Calculated properties

a-B-Si-P-O (cation ratio B:Si:P = 69:26:5) was studied in r2SCAN with HSE06's shift (remark: a learned potential made the glass), where its calculated optical band gap (Tauc) equals 7.90 eV and its refractive index (633 nm) equals 1.483.
Within r2SCAN with HSE06's shift, a-Hf-Ti-La-Si-O (cation ratio Hf:Ti:La:Si = 42:35:18:5) (remark: a learned potential made the glass) is found to have a calculated optical band gap (Tauc) of 4.39 eV and a refractive index (633 nm) of 2.136.
amorphous Ti90Nb10 oxide was studied in r2SCAN with HSE06's shift (remark: a learned potential made the glass), where its calculated optical band gap (Tauc) equals 4.02 eV and its refractive index (633 nm) equals 2.422.
a-La-Si-Pb-O (cation ratio La:Si:Pb = 50:28:22) was studied in r2SCAN with HSE06's shift (remark: a learned potential made the glass), where its calculated optical band gap (Tauc) equals 3.74 eV and its refractive index (633 nm) equals 2.012.
a-Si-Al-Y-O (cation ratio Si:Al:Y = 57:30:13) was studied in r2SCAN with HSE06's shift (remark: a learned potential made the glass), where its calculated optical band gap (Tauc) equals 6.61 eV and its refractive index (633 nm) equals 1.586.
amorphous Si54Na30Al16 oxide was studied in r2SCAN with HSE06's shift (remark: a learned potential made the glass), where its calculated optical band gap (Tauc) equals 6.07 eV and its refractive index (633 nm) equals 1.490.
Within r2SCAN with HSE06's shift, amorphous germanium-antimony-tellurium-selenium (21 at.% Ge, 13 at.% Sb, 26 at.% Te and 40 at.% Se) (remark: a learned potential made the glass; this method failed a lab check: Tauc gap, between like materials) is found to have a calculated optical band gap (Tauc) of 1.14 eV.
a-La-Ti-Nb-O (cation ratio La:Ti:Nb = 62:26:12) was studied in r2SCAN with HSE06's shift (remark: a learned potential made the glass), where its calculated optical band gap (Tauc) equals 4.76 eV and its refractive index (633 nm) equals 2.104.
amorphous W-doped HfO<sub>2</sub> (17 cation % W) was studied in r2SCAN with HSE06's shift (remark: a learned potential made the glass), where its calculated optical band gap (Tauc) equals 4.23 eV and its refractive index (633 nm) equals 2.054.
Within r2SCAN with HSE06's shift, amorphous silver-germanium-antimony-selenium (10 at.% Ag, 12 at.% Ge, 18 at.% Sb and 60 at.% Se) (remark: a learned potential made the glass; this method failed a lab check: Tauc gap, between like materials) is found to have a calculated optical band gap (Tauc) of 1.39 eV.
Within r2SCAN with HSE06's shift, a-Si<sub>29</sub>Al<sub>11.3</sub>O<sub>29.3</sub>N<sub>30.5</sub> (remark: a learned potential made the glass) is found to have a calculated optical band gap (Tauc) of 5.14 eV and a refractive index (633 nm) of 1.824.
Within r2SCAN with HSE06's shift, a-Hf-Nb-O (cation ratio Hf:Nb = 71:29) (remark: a learned potential made the glass) is found to have a calculated optical band gap (Tauc) of 4.25 eV and a refractive index (633 nm) of 2.181.